Computed values

DFT-PBEsol gives NpSi2 (C2/c) (+1% biaxial strain in the (010) plane) an a-axis length of 5.542 Å, a unit cell dimension b of 5.462 Å, a length of lattice vector c of 7.595 Å, a mass per unit volume of 9.066 g/cm3, a ⟨dNN⟩ of 2.510 Å and a smallest first-neighbour distance of neptunium of 2.960 Å. In the lab, unstrained NpSi2 (ThSi2 type, I41/amd) shows a density of 9.03 g/cm³ (X-ray).
DFT-r2SCAN predicts that Ge3Se4 (C2/m) has a volume of 23.0 Å3/atom.
PBEsol0 predicts that MgBeGe2P4 (I-4) (on the lattice of MgBeSi2P4) has a computed Eg of 2.36 eV.
DFT-PBEsol predicts that cubic ZrO2 has a VRH shear modulus G of 111.2 GPa, a Hill-averaged Young's modulus of 291.1 GPa, a νH of 0.309, a polycrystalline P-wave velocity of 7.999 km/s, a transverse wave speed cT in a polycrystalline solid of 4.204 km/s and a Debye temperature from elastic constants of 632.4 K. When it is measured, the Young's modulus is 200 GPa (cubic, ceramic, 293 K) and the Poisson's ratio is 0.31 (cubic, 298 K). When ZrO2 (monoclinic, P21/c) is measured, the shear modulus is 96.5 GPa. When ZrO2 (phase not stated) is measured, the longitudinal speed of sound is 7020 m/s (ceramic, sample density 5.70 g/cm3) and the transverse speed of sound is 3660 m/s (ceramic, sample density 5.70 g/cm3).
SevenNet-l3i5 (machine-learned potential) predicts that ordered Sn0.2Ge0.8S0.4Te0.6 (Cm) (remark: without LO-TO splitting) has a highest-frequency Γ mode without LO–TO splitting of 249 cm⁻¹.
PET-OMat-S (machine-learned potential) predicts that NiAg4 (I4/mmm) has a VRH shear modulus G of 26.60 GPa, a Hill-averaged Young's modulus of 73.34 GPa, a c11 of 141.1 GPa, a c12 of 62.91 GPa, a c13 of 96.31 GPa and a c33 of 111.6 GPa.
DFT-PBEsol predicts that CuPd2Zr (I4/mmm) (biaxial ε∥ = -4.5%, (110) plane) has a computed Eg of 0.00 eV.
GAM predicts that SbB2NAs2 (Imm2) has a ΔHf of 0.41 eV/atom.
AM05 gives In4AlSb2As3 (R3m) (remark: doubtful: it includes the strain energy of another functional's geometry) a ΔHf of -0.15 eV/atom.
PET-OMat-S (machine-learned potential) gives Co2AuSn (P4/mmm) (+1% biaxial strain in the (100) plane) a strain energy Es of 2.072 meV atom⁻¹ and an average in-plane stress (tensile positive) of 2.180 GPa.
MACE-MPA-0 (machine-learned potential) gives PdTiSi (P-62m) a min. optical phonon freq. at Γ (imag. as negative) of 104.3 cm⁻¹.
DFT (LDA) predicts that a sheet of SnInBiTe4 (remark: doubtful) has an electron affinity (EA) of 5.08 eV.
DFT-r2SCAN predicts that Os2PO5 (I41/amd) has a ΔHf of -1.06 eV/atom.
HSE06+D3(BJ) predicts that Cu2Te (P21/c) has a volume of 16.7 Å3/atom.
PBEsol0 predicts that Al5In2Sb6As (R3m) (biaxial ε∥ = -1.5%, (0001) plane) has a computed Eg of 1.32 eV.
MACE-MPA-0 (machine-learned potential) predicts that Mg2CdCu4O7 (R3m) has a volume of 12.5 Å3/atom.